Simulation summary

hexagonal Eu1 Nd1 Ni12 P7 (P6̄, no. 174) by PBE+U → lattice constant a 9.102 Å, lattice constant c 3.726 Å
LiRuIn2 (Fm-3m), +4.5% biaxial strain in the (110) plane, other dimensions held by PBE → lowest optical phonon at the zone centre (negative if imaginary) 85.87 cm⁻¹